DFT results

tetragonal MnFeAl4 (space group P4/mmm), (1 0 1) facet, 5.6 Å thick layer / SevenNet-l3i5 (machine-learned potential) / surface energy γ: 1.72 J m⁻²
tetragonal La2AgGa2 (space group P4/mbm), (1 0 0) facet, 10.6 Å thick layer / r2SCAN / surface energy γ: 1.00 J m⁻²
Cs2In2As2O (space group C2/m), (110) surface, 12.1 Å film / r2SCAN / surface energy γ: 0.43 J m⁻²
tetragonal Mg3TiNi4 (space group P4/mmm), (1 1 0) facet, 10.5 Å thick layer / PBEsol / surface energy γ: 1.50 J m⁻²
tetragonal Ta4MoC4 (space group I4/m), (1 0 0) facet, 13.8 Å thick layer / PET-OMAD-S (machine-learned potential) / surface energy γ: 2.76 J m⁻²
ThCr2Si2-type SrRh2As2, (1 0 0) facet, 8.1 Å thick layer / LDA (remark: doubtful: it includes the strain energy of another functional's geometry) / surface energy γ: 1.11 J m⁻²
Rh2NiAl (space group Fm-3m), (110) surface, 8.3 Å film / PBEsol / surface energy γ: 2.22 J m⁻²
tetragonal Ti4VPd3 (space group P4/mmm), (1 1 0) facet, 6.1 Å thick layer / HSE12 (remark: doubtful: it includes the strain energy of another functional's geometry) / surface energy γ: 1.91 J m⁻²